DFT results

SnPt2SSe5 (P3m1) (+3% biaxial strain in the (0001) plane) was studied in r²SCAN+D3(BJ), where its strain normal to the (0001) plane equals -5.212 %.